{"compound": "Ag on C(111) diamond fully capped with H (one per top C atom), single-adatom limit", "method": "rev-vdW-DF2", "remark": "the same calculation in r2SCAN+rVV10 missed its lab check on barriers; a barrier under about 0.01 eV isn't resolved", "minimum activation energy for surface diffusion by hopping [eV]": 0.003}
{"compound": "reaction Ir(EtCp)(cod)* → Ir(cyclo[C(CHCH3)CHCHCHCH])(cod)* + H* on Ir(211) precovered with 7.7 O per nm²", "system": "1.82 nm² cell, cod: 1,5-cyclooctadiene", "method": "harmonic transition-state theory on rev-vdW-DF2", "remark": "this method missed its lab check on clean surfaces' barriers; may be too fast, as any rise to the separated fragments isn't counted", "log10 kf(200 °C) in s⁻¹": 0.7, "log10 kf(300 °C) in s⁻¹": 2.8, "log10 kf(400 °C) in s⁻¹": 4.3}
{"compound": "aqueous reaction SiF3-NHSiH3 + HF2⁻ (Si–N scission, SiN_x cluster model)", "system": "6 further explicit waters, etchant at 1 mol/L, associative path", "method": "ωB97M-V/SMD//B3LYP-D4", "remark": "this method missed its lab check", "electronic energy of the fourth transition state relative to the separated reactants (Si-F forms) [kJ/mol]": -47.9, "ΔE_elec of adduct IM4 relative to the isolated reactants [kJ mol⁻¹]": -118.3, "electronic energy of the fifth transition state relative to the separated reactants (Si-N breaks and H transfer) [kJ/mol]": -76.8, "electronic energy ΔE of the product complex referenced to the free reactants [kJ mol⁻¹]": -108.3}
{"compound": "uncovered (111) face of CoSi2 with a terminal silicon–cobalt–silicon trilayer", "system": "Nb atom (in Cl3Nb; bonded to 3 Cl, and to 4 Si and 3 Co of the surface) of reacted NbCl5 (split into Cl3Nb (on Co and Si) and 2 × Cl (on Si)), coverage 0.91 per nm²", "method": "RPBE ΔSCF on r2SCAN+rVV10 geometries", "remark": "not checked against measurements; other products may be lower; less sure for a transition metal in a compound", "work-function-corrected Nb 3d5/2 binding energy shift vs. Nb with 5 bonded Cl neighbours in NbCl5 vapour (Φ of the adsorbate-free surface added) [eV]": -5.44}
{"compound": "In-Ga-O in the amorphous phase (In:Ga at. ratio 1:1)", "system": "O atom (bonded to 2 In and 2 Ga; 2.65 Å from the defect) at interstitial H (charge +1; as a hydroxyl; nearest metals In at 2.5 Å, Ga at 2.5 Å, Ga at 2.7 Å, Ga at 3.1 Å and Ga at 3.1 Å)", "method": "HSE06 on r2SCAN geometries", "remark": "such values missed their lab check; a learned potential made the glass; includes a lasting rearrangement of the glass; the sign means little, as η is near 1", "C_Q (e²qQ/h) of ¹⁷O [MHz]": -2.99}
{"compound": "reaction Ru(EtCp)(dmpd)* → Ru(cyclo[C(CH2CH3)CCHCHCH])(dmpd)* + H* on Ru(10-15) precovered with 5.9 O per nm²", "system": "1.69 nm² cell, dmpd: 2,4-dimethylpentadienyl", "method": "rev-vdW-DF2", "remark": "the layer rearranges into a higher form than its reference, and a lower one may exist; the search may have missed a lower arrangement of the layer", "breaking C-H bond distance at the TS [Å]": 1.54, "magnitude of the imaginary vibrational wavenumber at the saddle point, slab kept rigid [cm⁻¹]": 849, "Bader charge on the adsorbate in the transition state (net) [e]": 0.00, "zero-point energy contribution to the forward activation barrier [eV]": -0.21}
{"compound": "IrSi (iridium monosilicide)", "space_group": "Pnma, no. 62", "system": "Sn diffusing by the vacancy mechanism, on Si's site, paired with a vacancy of Si, axes b < a < c", "method": "DFT (r2SCAN)", "QTAIM (Bader) net atomic charge of Sn at the saddle point [e]": 0.96, "magnetic moment of Sn at the transition state [Bohr magnetons]": 0, "transition-state relaxation volume [Å^3]": 6.7, "shortest Sn–Ir separation in the transition-state geometry [Å]": 2.58, "shortest Sn–Si separation in the transition-state geometry [Å]": 2.80}
{"compound": "product complex in the TaCl4 + GeH3Cl abstraction channel of the gas-phase TaCl5 + GeH3 reaction", "system": "doublet", "method": "PBE0-D3(BJ)//ωB97X-D3(BJ)", "remark": "not checked against measurements; strong spin-orbit coupling is left out", "enthalpy at 298 K with respect to the infinitely separated reactants [kJ mol⁻¹]": -81.6}
{"compound": "sapphire (aluminium oxide)", "system": "Ga substitutional on Al next to a Mg substitutional on Al (Ga_Al–Mg_Al), charge 0, spin 1/2, about C1 symmetry, nucleus: O with 4 Al at 1.88 to 2.03 Å, 2.48 Å from the atom with the most spin", "method": "hybrid DFT (HSE06)", "a_iso(¹⁷O) [MHz]": -19.8, "anisotropic part b of the ¹⁷O hyperfine interaction (A∥ = a_iso + 2b) [MHz]": -25.6, "¹⁷O quadrupolar coupling constant CQ [MHz]": -1.03, "asymmetry of the EFG tensor": 0.84, "spin density integrated over the atom's Voronoi cell [electrons]": 0.147, "spin-up minus spin-down s occupation in the atom's PAW sphere [electrons]": 0.004}
{"compound": "wurtzite GaN", "space_group": "P63mc", "system": "In on Ga's site next to a vacancy of Ga, charge -2, spin 1/2, about Cs symmetry, nucleus: N with 3 Ga at 1.85 to 1.86 Å, 3.41 Å from the atom with the most spin, mean of 2 alike", "method": "r2SCAN on HSE06 geometries", "remark": "in a test radical the isotropic part was over 25% off the all-electron value", "¹⁴N Fermi contact hyperfine constant [MHz]": 6.00, "¹⁴N dipolar HFCC A_dip (A∥ = A_iso + 2A_dip) [MHz]": 2.93}
{"compound": "ZnO(0001) (wurtzite, hydroxylated, 5.6 bridging OH/nm²)", "system": "surface O atom (bonded to H and Zn, and to C of the adsorbate; donating an H bond to O; 0.7 Å above the adsorbate-free surface's top heavy atom) beside intact adsorbed C2H4, coverage 0.92 per nm²", "method": "PBEsol ΔSCF on r2SCAN+rVV10 geometries", "remark": "the slab has an unscreened polarization field; the slab's own field lowers the top's lines by roughly 0.2 eV against the substrate's; a bond of the surface opens", "binding energy Eb of the oxygen 1s level with respect to the vacuum level of the surface without adsorbates (calibrated to one measured line) [eV]": 535.49, "O 1s BE shift from the substrate signal [eV]": 1.97}
{"compound": "NbB2", "space_group": "P6/mmm", "system": "Rh migration by the interstitial mechanism", "method": "DFT (r2SCAN)", "QTAIM (Bader) net atomic charge of Rh at the saddle point [e]": -0.68, "magnetic moment of Rh at the transition state [Bohr magnetons]": 0, "transition-state relaxation volume [Å^3]": 24.8, "shortest Rh–B separation in the transition-state geometry [Å]": 2.09, "shortest Rh–Nb separation in the transition-state geometry [Å]": 2.12}